First-principles data

Calculations on Ca2PtSi in P21/m with hybrid DFT (HSE06) yield a mean atomic volume of 24.7 Å3/atom.
With DFT (PBEsol), we obtain for ScRu2CoGa4 in R-3m a mean atomic volume of 13.9 Å3/atom.